DFT results

In4Al2PSb5 in P3m1; hybrid DFT (HSE06); E_form -0.2 eV atom⁻¹
Li3AsSe4 in P-43m; SCAN+rVV10; E_form -0.8 eV atom⁻¹
CaAl2Si2O8 (CAS2) in No. 147; DFT (r2SCAN); E_form -3.3 eV atom⁻¹ [experiment: CaAl2Si2O8 (anorthite, P-1): formation enthalpy -1007.8 kcal/mol (298.15 K)]
Sc2MoAl3 in No. 166; hybrid DFT (HSE06); E_form -0.5 eV atom⁻¹
YTiIrZn in No. 216; r2SCAN-L; E_form -0.5 eV atom⁻¹
HfZrTiMnAl3 in No. 156; SevenNet-l3i5 (machine-learned potential); E_form -0.3 eV atom⁻¹
Ti6Ga2O in Fm-3m; DFT (r2SCAN); E_form -1.0 eV atom⁻¹
V2W in No. 164; hybrid DFT (HSE06) (remark: doubtful: it includes the strain energy of another functional's geometry); E_form -0.1 eV atom⁻¹
ordered Ga0.5Al0.5As0.5Sb0.5 in No. 25; DFT-PBEsol; E_form -0.2 eV atom⁻¹
HfSi4C5 in No. 156; PBEsol+SOC (remark: doubtful: it includes the strain energy of another functional's geometry); E_form -0.1 eV atom⁻¹
NiCu3 in I4/mmm; AM05; E_form 0.0 eV atom⁻¹
Hf2NbRh6Zn3 in No. 71; DFT-PBEsol; E_form -0.7 eV atom⁻¹
Ti3Ir in Fm-3m; r2SCAN-L (remark: doubtful: the cells may be in different spin or electronic states, so their differences needn't come from the stated change); E_form -0.5 eV atom⁻¹
Co3InAl2 in No. 123; hybrid DFT (HSE06); E_form -0.1 eV atom⁻¹
ordered In0.5Ga0.5As0.75Sb0.25 in No. 35; DFT-PBEsol; E_form -0.2 eV atom⁻¹
Ni2Ga2Al in No. 164; DFT-PBEsol; E_form -0.5 eV atom⁻¹
Rb3O4F in I4/mmm; DFT (r2SCAN); E_form -1.3 eV atom⁻¹
CuAu2Zn in No. 99; r2SCAN-L (remark: doubtful: it includes the strain energy of another functional's geometry); E_form -0.1 eV atom⁻¹
Mg3Zn2STe4 in Cm; hybrid DFT (HSE06); E_form -0.9 eV atom⁻¹
WRu2Ni in No. 139; DFT (r2SCAN); E_form 0.0 eV atom⁻¹
BaSrPt2Ga2 in P-3m1; MACE-MPA-0 (machine-learned potential); E_form -0.8 eV atom⁻¹
Mg2Pt6C in No. 225; DFT (r2SCAN); E_form -0.5 eV atom⁻¹
Ca2Pd2Cd in No. 71; vdW-DF-cx (remark: doubtful: it includes the strain energy of another functional's geometry); E_form -0.6 eV atom⁻¹
Ag2CuAsO4 in P1; RPA@r2SCAN (remark: doubtful: it includes the strain energy of another functional's geometry); E_form -0.8 eV atom⁻¹